We ran PBEsol+D3(BJ) on Ba2LuPO6 in Fm-3m, #225 (under biaxial strain of +1.6% in the (001) plane) and found that its energy relative to the unstrained cell is 6.228 meV/atom and its mean in-plane stress, positive in tension is 5.149 GPa.